Calculated properties

| Crystal | Symmetry | Case | Theory | Remark | Electron work function [eV] | lab value |
|---|---|---|---|---|---|---|
| TiTaRe₂ | Fm3̄m | (110) surface plane, 6.7 Å film | r2SCAN | - | 4.8 | - |
| FeSi-type RuSi | - | (001) surface plane, 7.1 Å film | HSE06 | - | 4.7 | - |
| ScVSi4 | F222 | (110) surface, 4.1 Å film | PBEsol | - | 3.8 | - |
| RhGe | Pnma | (100) surface, 11.3 Å film | PBE | - | 4.5 | - |
| AuScSSe | P3m1 | isolated sheet, 2 layers | PBE+D3(BJ) | doubtful | 5.1 | - |
| AlCu | C2/m | (100) surface plane, 3.8 Å film | r2SCAN | - | 4.4 | - |
| SnSi₃C₄ | P3m1 | (112̄0) surface plane, 4.8 Å film | PBEsol | - | 5.0 | - |
| InAl₃ | P6₃/mmc | (0001) surface plane, 12.8 Å film | AM05 | - | 3.9 | - |
| η-AuSn₄ | Ccce | (001) surface plane, 9.8 Å film | r2SCAN | - | 4.4 | - |
| CoPd | P-6m2 | (11-20) surface, 6.6 Å film | PBE | - | 4.4 | - |
| NbMoSe₄ | Pmma | isolated sheet, 1 layer | LDA | - | 5.7 | - |
| alpha-SrSi₂ | - | (001) surface plane, 9.7 Å film | r2SCAN | - | 3.6 | - |
| FePdNi | Imm2 | (010) surface plane, 5.3 Å film | PBEsol | - | 4.6 | - |
| MoGeO₄ | Cmmm | (010) surface plane, 6.7 Å film | AM05 | not the ground state; doubtful: the run may have ended in a false, metastable or unconverged electronic or spin state | 5.3 | - |
| TaNbSe₂Te₂ | - | isolated sheet | HSE06 | doubtful: this k-mesh is coarse for a metal | 5.2 | - |
| IrTe₂ | - | (100) slab, about 10 Å thick, with S for the outermost Te | PBE | - | 5.3 | - |
| Hf₂ZrTiN₄ | C2/m | (010) surface plane, 7.9 Å film | r2SCAN | - | 3.4 | - |
| MgBC | P6̄m2 | (112̄0) surface plane, 10.0 Å film | PBEsol+D3(BJ) | - | 3.4 | - |
| CoNiGeSi | P2₁/m | (010) surface plane, 9.7 Å film | PBEsol | - | 4.7 | - |
| AuCuSn₂ | P3̄m1 | (101̄0) surface plane, 14.7 Å film | PBEsol | - | 4.3 | - |
| Fe₂STe | - | isolated sheet | PBEsol | doubtful | 4.9 | - |
| Fe₅Ni | Cmmm | (100) surface plane, 4.0 Å film | PBE | - | 4.7 | - |
| C54 TiSi₂ | - | (001) surface plane, 8.6 Å film | PBE+rVV10L | - | 3.8 | TiSi2 (Fddd): work function 4 eV |
| PtPdSi₂ | P2₁/m | (010) surface plane, 5.4 Å film | PBE | - | 4.7 | - |
| W2Mo | I4/mmm | (001) surface, 9.5 Å film | PBE | - | 3.4 | - |
| NiAs₂ | Fm3̄m | (111) surface plane, 10.2 Å film | LDA | - | 4.9 | - |
| Au | Fm-3m | (311) surface, 11.1 Å film | PBEsol | - | 5.2 | Au (fcc, Fm-3m): work function 5.22 eV (293 K, photoelectric) |
| hcp Mg | P63/mmc | (0001) surface, 10.3 Å film | PBE+D3(BJ) | - | 3.8 | work function 3.86 eV (hcp, (0001) face) |
| NiAs-type CrSb | - | (112̄0) surface plane, 8.0 Å film | PBEsol | - | 4.6 | - |
| hcp Al | P63/mmc | (0001) surface, 4.7 Å film | PBE | - | 4.2 | Al (phase not stated): work function 4.28 eV (electrode, literature value used for barrier calculation) |
| CoCu₃Sn₄ | P3̄m1 | (101̄0) surface plane, 7.0 Å film | PBEsol | - | 4.2 | - |
| CdI2-type FeBr₂ | - | isolated sheet, 2 layers | rVV10 | - | 5.4 | - |